Task: estimate the r²SCAN result for Ag5Al4 (-121) (P-1, triclinic).
Answer: work function 4.55 eV

Q: What does r²SCAN give for Sm5Ir3 (201) (P4/ncc, tetragonal)?
A: The work function is 2.82 eV.

Q: What does r²SCAN give for DyPt4In4 (10-12) (P6_3/mmc, hexagonal)?
A: The work function is 3.78 eV.

Task: estimate the r²SCAN result for the (100) surface of TaGa (P4/mmm).
Answer: work function 3.85 eV

Task: estimate the r²SCAN result for the (10-10) surface of Sc2AsS (P63/mmc).
Answer: work function 3.89 eV

Q: What does r²SCAN give for Fe5Pt4 (211) (I4/mmm, tetragonal)?
A: The work function is 4.29 eV.

Task: estimate the r²SCAN result for Er2CuGa (102) (P4/mmm, tetragonal).
Answer: work function 3.57 eV

Q: What does r²SCAN give for Nb5Si4 (101) (P4_12_12, tetragonal)?
A: The work function is 4.69 eV.

Task: estimate the r²SCAN result for Ti5NbC3 (10-2) (C2/m, monoclinic).
Answer: work function 3.89 eV

Task: estimate the r²SCAN result for the (0001) surface of corundum-type Ti2O3 (R-3c).
Answer: work function 3.38 eV
In experiments on Ti2O3 (R-3c), the work function is 3.9 eV (single crystal, (10-12) face, UHV cleaved).

Q: What does r²SCAN give for Mg3HfRh4 (112) (P4/mmm, tetragonal)?
A: The work function is 4.20 eV.

Q: What does r²SCAN give for the (112) surface of Ta4ZnB (P4/mcc)?
A: The work function is 3.89 eV.

Task: estimate the r²SCAN result for Ca3YIn4 (110) (P4/mmm, tetragonal).
Answer: work function 3.45 eV

Task: estimate the r²SCAN result for TiNb3C4 (201) (Cmmm, orthorhombic).
Answer: work function 3.62 eV

Q: What does r2SCAN+rVV10 give for the (150) surface of La3ZnO (Cmcm)?
A: The work function is 2.82 eV.

Q: What does r²SCAN give for CeTiGe (001) (P4/nmm, tetragonal)?
A: The work function is 2.62 eV.

Q: What does r²SCAN give for HfNb4C4 (001) (I4/m, tetragonal)?
A: The work function is 3.65 eV.

Task: estimate the r²SCAN result for the (210) surface of PdHg (P213).
Answer: work function 4.56 eV

Q: What does r²SCAN give for Y5Si4 (100) (Cmce, orthorhombic)?
A: The work function is 4.53 eV.

Q: What does r²SCAN give for the (310) surface of Mn2In2Ge (P-3m1)?
A: The work function is 4.20 eV.

Task: estimate the r²SCAN result for Nb6IrAu (110) (Pm-3, cubic).
Answer: work function 3.97 eV

Q: What does r²SCAN give for Ru5Si3 (041) (Pbam, orthorhombic)?
A: The work function is 4.83 eV.

Task: estimate the r²SCAN result for Cu7Ge (010) (P2_1/m, monoclinic).
Answer: work function 4.82 eV

Q: What does r²SCAN give for the (110) face of pentatungsten trisilicide (W5Si3) (I4/mcm, tetragonal)?
A: The work function is 4.81 eV.

Q: What does r²SCAN give for Fe5Ni7 (312) (C2/m, monoclinic)?
A: The work function is 4.96 eV.

Task: estimate the r²SCAN result for HfTaC2 (01-18) (R-3m, rhombohedral).
Answer: work function 3.43 eV

Q: What does r2SCAN+rVV10 give for the (110) surface of LuB12 (Fm-3m)?
A: The work function is 3.77 eV.
In the lab, LuB12 (phase not stated) shows a work function of 4.3 eV (compact sample, effective value at 1900 K, thermionic emission).

Task: estimate the r2SCAN+rVV10 result for Y2Zr3Si4 (103) (P4_12_12, tetragonal).
Answer: work function 3.62 eV

Task: estimate the r²SCAN result for the (013) surface of MgCu2Ga3 (Immm).
Answer: work function 3.97 eV

Task: estimate the r²SCAN result for Zr3ON (10-1) (C2/m, monoclinic).
Answer: work function 3.02 eV

Task: estimate the GGA-PBEsol result for Pt5Ge2 (100) (C2/c, monoclinic).
Answer: work function 4.99 eV

Q: What does r²SCAN give for Hf4Rh5Ir (310) (C2/m, monoclinic)?
A: The work function is 4.22 eV.